At the r2SCAN+D3(BJ) level, Cd2Hg3S3Se2 (space group Imm2) shows a ΔH<sub>f</sub> of -0.46 eV atom⁻¹. At the DFT-HSE06 level, ZrRhNiGa (space group F-43m) shows a ΔH<sub>f</sub> of -0.78 eV atom⁻¹. At the MS-B86bl level, Ti<sub>2</sub>WPt (space group Fm-3m) shows a ΔH<sub>f</sub> of -0.58 eV atom⁻¹. At the DFT-r2SCAN level, Sn3GeSi6 (space group R3m) shows a ΔH<sub>f</sub> of 0.15 eV atom⁻¹.